[GGA-PBE] CuInGeS4 (space group I-4), neutral Cu-on-Ge antisite, 35-atom cell: average outward displacement of the defect's nearest neighbors = 0.002 Å, maximum host-atom displacement = 0.097 Å
[GGA-PBE] Cu3Au-type Ni3Pt(111) surface, 10.6 Å slab (remark: doubtful): electronic DOS in a window of about ±0.2 eV centered on the Fermi energy = 1.701 states/eV per atom
[DFT-LDA] hexagonal LiRbO(11-20) surface (space group P6_3/mmc), 6.8 Å slab: E_vac − E_CBM = 1.13 eV
[GGA-PBE] aluminium arsenide, neutral vacant Al site, arsenic-rich, 32 atoms/cell: E_f = 3.10 eV
[GGA-PBEsol] orthorhombic NiPtFe2(110) surface (space group Pmmm), 4.2 Å slab (remark: doubtful): net magnetization = 1.75 μB per atom
[r2SCAN+D3(BJ)] monoclinic TiBr3Cl (space group C2): mean nearest-neighbour distance of Cl = 2.375 Å, mean nearest-neighbour distance of Br = 2.399 Å
[GGA-PBE] monoclinic WNbSe4 (space group C2/m), nanosheet, number of layers: 2: E_vac − EF = 5.43 eV
[PBE+D3(BJ)] monoclinic InAgNI (space group C2): mean atomic volume = 24.6 Å³ per atom
[HSE] tetragonal TaVO4 (space group I-4m2): highest spin moment of any atom = 1.874 Bohr magnetons
[DFT-LDA] MnGeCl6 (space group R3): highest spin moment of any atom = 4.271 Bohr magnetons
[BLYP] tetragonal ordered Sn0.25Si0.25Ge0.5 (space group P-4m2), neutral vacant Si site, 32 atoms per supercell, pure elements as reference (remark: doubtful: it includes the strain energy of another functional's geometry): E_f = 1.32 eV
[SevenNet-0 (machine-learned potential)] TiReSi (space group P-62m), (10-10) surface, 7.9 Å film: γ_surf = 1.96 J/m²
[GGA-PBE] tetragonal MoTaN(100) surface (space group P4/nmm), 4.6 Å slab: γ_surf = 3.05 J/m²
[GGA-PBE] rhombohedral GaInO3(0001) surface (space group R-3), 14.3 Å slab: ionisation energy = 6.11 eV
[r²SCAN] rhombohedral Pd2ZrSrSb2 (space group R3m), neutral Zr antisite on the Sb site (3-fold site), periodic cell with 24 atoms: total spin magnetic moment of the cell = 0.993 Bohr magnetons, highest spin moment of any atom = 0.216 Bohr magnetons
[GGA-PBE] monoclinic PdPt3Si4 (space group Pm), Co-for-Pt substitution (site 2 of 3), +1.5% biaxial strain in the (010) plane (indexed on the ordered cell), 16.7% Co doping: electronic DOS in a window of about ±0.4 eV centered on the Fermi energy = 0.261 states/eV per atom